Computed values

- Ni substituting for Al at the Σ7 (321)[-111] symmetric tilt grain boundary in CsCl-type NiAl, energetically preferred site, antisite coverage of one per 0.92 nm²: DFT (r2SCAN) d_min(Ni-Al) at the antisite atom 2.44 Å, d_min(Ni-Ni) from the antisite atom 2.44 Å, net Bader charge of the antisite Ni -0.57 e, Voronoi-partitioned volume per atom for the Ni antisite atom 11.7 Å3